{"formula": "LaHSe2", "sg": "P2_1/m, no. 11", "case": "on the lattice of LaHS2", "xc": "r²SCAN", "static dielectric constant κ": 11.4}
{"formula": "CdSnS3", "sg": "R-3, no. 148", "xc": "LDA", "single-crystal elastic constant C13 [GPa]": 44.04, "single-crystal elastic constant C33 [GPa]": 93.39, "single-crystal elastic constant C44 [GPa]": 9.57, "Poisson's ratio νH in the Hill approximation": 0.385}
{"formula": "YInGa2N4", "sg": "I-4, no. 82", "xc": "PBEsol", "elastic-constant Debye temperature TD [K]": 407.2}
{"formula": "cubic BaMoO3", "case": "-3% uniaxial strain along [111], other dimensions held", "xc": "HSE12s+SOC", "calculated energy band gap [eV]": 0.00}